r2SCAN + one-dimensional multiphonon theory with HSE06 coupling run on beta-Si3N4 [P63/m], Zr on Si's site, net spin 0 μB at charge 0 and 1 μB at charge -1 (remark: such values missed their lab check badly, and real capture can be far faster) finished: direct multiphonon capture cross-section at 300 K (electron capture at charge 0) = 1.1e-14 cm²
r2SCAN + one-dimensional multiphonon theory with HSE06 coupling run on 4H-SiC, substitutional beryllium on the carbon site (Be_C), on the quasi-cubic site of C, net spin 1 μB at charge +3 and 0 μB at charge +2 (remark: it has rearranged away from the named sites; a lower electronic state was found; the repulsion is overstated; such values missed their lab check badly, and real capture can be far faster) finished: direct multiphonon capture cross-section at 300 K (hole capture at charge +2) = 1.6e-19 cm²
r2SCAN + one-dimensional multiphonon theory with HSE06 coupling run on baddeleyite-type HfO2, hydrogen–fluorine defect pair (H_i–F_O), on the O site with 3 Hf neighbours at a mean 2.08 Å, net spin 1 μB at charge -1 and 0 μB at charge -2, in a metastable form at charge -2 (remark: one charge is never the lowest (negative U); one charge would lose its carrier to a band; such values missed their lab check badly, and real capture can be far faster) finished: direct multiphonon capture cross-section at 300 K (electron capture at charge -1) = 4.1e-22 cm²
r2SCAN + one-dimensional multiphonon theory with HSE06 coupling run on wurtzite GaN [P63mc], N on Ga's site, net spin 0 μB at charge +2 and 1 μB at charge +1, in a metastable form at charge +1 (remark: depends on where the coupling is taken; such values missed their lab check badly, and real capture can be far faster) finished: direct multiphonon capture cross-section at 300 K (hole capture at charge +1) = 3.3e-16 cm²
r2SCAN + one-dimensional multiphonon theory with HSE06 coupling run on InGaZnO4 [P2/m, #10], vacancy–lithium defect pair (V_O–Li_Zn), with its cations ordered, on the O site with 3 In + 1 Zn neighbours at a mean 2.12 Å, net spin 1 μB at charge 0 and 0 μB at charge -1 (remark: one charge is never the lowest (negative U); one charge would lose its carrier to a band; from an extrapolated curve; other routes probably dominate; such values missed their lab check badly, and real capture can be far faster) finished: direct multiphonon capture cross-section at 300 K (hole capture at charge -1) = 8e-19 cm²
r2SCAN + one-dimensional multiphonon theory with HSE06 coupling run on c-Si, sulfur–vacancy pair (V_Si–S_Si), net spin 0 μB at charge 0 and 1 μB at charge -1 (remark: the spin is unsure; the carrier changes its orbital on the way; one charge would lose its carrier to a band; such values missed their lab check badly, and real capture can be far faster) finished: direct multiphonon capture cross-section at 300 K (electron capture at charge 0) = 3.1e-15 cm²
HISS + one-dimensional multiphonon theory with HSE06 coupling run on monoclinic Ga2O3, substitutional lithium on the gallium site (Li_Ga), on the Ga site with 4 O neighbours at a mean 1.84 Å, net spin 3 μB at charge +1 and 2 μB at charge 0, in a metastable form at charge 0 (remark: the spin is unsure; the host also self-traps holes; from an extrapolated curve; such values missed their lab check badly, and real capture can be far faster) finished: direct multiphonon capture cross-section at 300 K (hole capture at charge 0) = 4.4e-16 cm²
r2SCAN + one-dimensional multiphonon theory with HSE06 coupling run on quartz (SiO2) [P3_221, #154], platinum at an interstitial site (Pt_i), net spin 1 μB at charge +1 and 0 μB at charge 0 (remark: depends on where the coupling is taken; such values missed their lab check badly, and real capture can be far faster) finished: direct multiphonon capture cross-section at 300 K (hole capture at charge 0) = 9.8e-18 cm²
r2SCAN + one-dimensional multiphonon theory with HSE06 coupling run on monoclinic ZrO2, substitutional mercury on the zirconium site (Hg_Zr), net spin 0 μB at charge +2 and 1 μB at charge +1 (remark: the host also self-traps holes; such values missed their lab check badly, and real capture can be far faster) finished: direct multiphonon capture cross-section at 300 K (hole capture at charge +1) = 4.8e-20 cm²